First-principles data

HSE06 hybrid DFT gives a neutral gallium-on-nitrogen antisite defect (site 2 of 7) in AlGa6N7 (Cm) (relative to the pure elements, supercell of 28 atoms) (remark: doubtful: it includes the strain energy of another functional's geometry) a defect formation energy of 7.33 eV.